Calculated properties

Formula	Symmetry	System	Functional	Density of states within about 0.4 eV of the Fermi level [states/eV per atom]
N6Y5Zr	C2/m	oxygen substituting for nitrogen (site 1 of 2), sublattice concentration 1/18	optPBE-vdW	0.162